DFT results

Within r²SCAN+rVV10, rhombohedral RbCd₄P₂As [R3̄m] is found to have a volume of 25.5 Å³/atom.

Within HSE06, monoclinic FeCo₂Ni₅ [P2/m] is found to have a magnetic moment of 1.40 μB/atom.

Within PBEsol, orthorhombic Nb₃PtN [Pmmm] (remark: without LO-TO splitting) is found to have a highest zone-center phonon of 647 cm-1.

NiAs-type SnCu [P6₃/mmc] ([0001], [112̄0] shear strain component = +1.5%) was studied in optB88-vdW, where its lowest optical phonon at the zone centre (negative if imaginary) equals 92.26 cm⁻¹.